Computed values

When the (0001) surface of V4W3Al (R3m) is calculated with r²SCAN (remark: on the V side of (0001), nearest to V), the DFT-r2SCAN reaction barrier for H2O dissociation from the adsorbed molecular precursor is 0.35 eV and the H2O dissociation TS energy (r2SCAN) is -0.517 eV.